Simulation summary

A surface Ti atom (bonded to 5 N, and to O of the adsorbate; 0.1 Å above the adsorbate-free surface's top heavy atom) beside intact adsorbed SOCl2 on bare TiN(100) (coverage 0.86 per nm²) was studied in r2SCAN ΔSCF on r2SCAN+rVV10 geometries (remark: its lab check passed, but had no case like this; partly dissociated, with a bond stretched by over 18%; at best metastable, as a reacted form is lower), where its Ti 2p3/2 BE shift from the substrate signal equals 0.48 eV, its Ti 2p3/2 initial-state shift vs. the substrate line equals 0.46 eV and its final-state (screening) contribution to the Ti 2p3/2 binding energy shift from the substrate line equals 0.02 eV.

Within HSE06 ΔSCF on r2SCAN+rVV10 geometries, a surface Ti atom (bonded to 6 O; 1.5 Å below the adsorbate-free surface's top heavy atom) beside intact adsorbed MoO2Cl2 on hydroxylated anatase TiO2(001), with 4.7 terminal OH per nm² (coverage 0.78 per nm²) (remark: its lab check passed, but had no case like this; the real surface's full reconstruction is left out; less sure for a transition metal in a compound) is found to have a Ti 2p3/2 BE shift from the substrate signal of -0.20 eV.